First-principles data

SnGe₃C (Imm2)
functional: PBEsol
density of states within about 0.2 eV of the Fermi level: 0.208 states/eV per atom

ScSb₃Se₄Te₂ (Cm), uniaxially strained by -2% along [010]
functional: r2SCAN+D3(BJ)
volume: 29 Å³/atom

Zn₅HgS₅Se (P3m1), uniaxially strained by -2.4% along [0001]
functional: r2SCAN
calculated band gap: 1.5 eV

Zn₄MgSe₄Te (R3m)
functional: MACE-MPA-0+D3(BJ) (machine-learned potential)
bulk modulus: 55 GPa